Calculations on Zr₈C₂N in C2/m with r2SCAN yield a Zr 4d partial density of states at the Fermi level per eV per Zr atom of 0.69, a C 2p partial density of states at the Fermi level per eV per C atom of 0.12 and a N 2p partial density of states at the Fermi level per eV per N atom of 0.057. Calculations on BaCu3Si2 in C2/m with r2SCAN yield a Ba 5d partial density of states at the Fermi level per eV per Ba atom of 0.54, a Cu 3d partial density of states at the Fermi level per eV per Cu atom of 0.14 and a Si 3p partial density of states at the Fermi level per eV per Si atom of 0.57.